First-principles data

Within DFT (LDA), BaSrGe (space group F-43m) (on the lattice of BaSrSi) is found to have a lowest optical phonon at the zone centre (negative if imaginary) of 98.64 cm⁻¹.
Within PET-OMat-S (machine-learned potential), monoclinic Al3CaGe (space group #8) (remark: doubtful) is found to have a lowest optical phonon at the zone centre (negative if imaginary) of 90.72 cm⁻¹.
Within HISS, cubic AlCuIrNb (space group #216) is found to have a lowest optical phonon at the zone centre (negative if imaginary) of 109.2 cm⁻¹.
Within DFT-PBEsol, tetragonal AuCuPb2O4 (space group #123) is found to have a lowest optical phonon at the zone centre (negative if imaginary) of -90.60 cm⁻¹.
Within DFT-PBEsol, rhombohedral Al3InAsSb3 (space group #160) (with the lattice vectors of InAl3PSb3) is found to have a lowest optical phonon at the zone centre (negative if imaginary) of 45.35 cm⁻¹.
Within rVV10, monoclinic Be2Br3I (space group #8) is found to have a lowest optical phonon at the zone centre (negative if imaginary) of 49.58 cm⁻¹.
Within DFT-r2SCAN, tetragonal V2Si (space group #140) (with the lattice vectors of Mo2Si) is found to have a lowest optical phonon at the zone centre (negative if imaginary) of 117.8 cm⁻¹.
cubic RbCsO (space group #216) was studied in DFT-PBEsol, where its lowest optical phonon at the zone centre (negative if imaginary) equals 100.1 cm⁻¹, its mean electronic relative permittivity equals 4.056, its long-wavelength refractive index (mean over directions) equals 2.014 and its birefringence (extraordinary less ordinary index) equals 0.000.
tetragonal Tl2ZnSe4 (space group #82) was studied in DFT-PBEsol, where its lowest optical phonon at the zone centre (negative if imaginary) equals 48.77 cm⁻¹, its mean lattice thermal conductivity at 300 K equals 2.144 W/(m K), its lattice thermal conductivity across the c axis at 300 K equals 2.147 W/(m K), its lattice thermal conductivity along the c axis at 300 K equals 2.138 W/(m K) and its mean lattice thermal conductivity at 300 K with a single isotope of each element equals 2.167 W/(m K).
Within DFT-r2SCAN, trigonal AlCo2Si2 (space group #164) is found to have a lowest optical phonon at the zone centre (negative if imaginary) of 221.7 cm⁻¹.
rhombohedral NbCsCl6 (space group #148) (at a pressure of 2 GPa) was studied in DFT-HSE06, where its lowest optical phonon at the zone centre (negative if imaginary) equals 53.33 cm⁻¹.
Sc3TiCu4 (space group P4/mmm) was studied in MACE-MPA-0 (machine-learned potential), where its lowest optical phonon at the zone centre (negative if imaginary) equals 70.06 cm⁻¹.